Computed values

According to r2SCAN meta-GGA, PbCeV2O8 (No. 119) has a bulk modulus B0 of 112 GPa. According to r2SCAN + spin-orbit coupling, Rb2PdBr3F (No. 38) has a spin splitting ΔEVB of 12 meV, a valence-band linear Rashba/Dresselhaus spin-splitting coefficient of 0.11 eV Å and a spin-orbit-induced spin splitting in the conduction band of 0.00 meV.